r2SCAN+U predicts that MgFeSiO4 (space group Pnma) has a compression modulus of 137 GPa.
r2SCAN+rVV10 predicts that tin hexaselenohypodiphosphate (Sn2P2Se6) (space group P21/c) has a rigidity modulus of 15 GPa and a Young's modulus of 37 GPa.
HSE06 gives Cu2B2Se3S (space group C2) a formation energy of -0.29 eV per atom.
the study of a defect (r2SCAN, against HSE06's band edges) predicts that Be_i in 10H-carborundum (space group P3m1) has a formation energy of the defect with the Fermi level at mid-gap, under growth conditions that favour it of 2.03 eV and an interstitial formation energy at mid-gap (elemental reference) of 1.90 eV.